According to PET-OMat-S (machine-learned potential), PbGa2O4 (Cc) (-0.75% biaxial strain in the (001) plane) has an energy relative to the unstrained cell of 0.714 meV/atom and a mean in-plane stress, positive in tension of -0.969 GPa.
According to DFT-PBEsol, cubic perovskite BaTiO3 (-4.5% biaxial strain in the (110) plane, other dimensions held) has a mean electron effective mass of 0.50 electron masses. Experimentally, unstrained BaTiO3 (phase not stated) has an electron mass of 10 m_e (smallest effective mass, slightly oxygen-deficient).
At the DFT-PBEsol level, monoclinic GeSi2N4 (#11) (+1.5% biaxial strain in the (001) plane) shows a longest distance from Ge to its first shell of neighbours of 1.862 Å and a strain normal to the (001) plane of -1.132 %.
At the PET-OMAD-S (machine-learned potential) level, tetragonal HgBe2SeTe2 (#119) shows a bulk modulus of 57 GPa.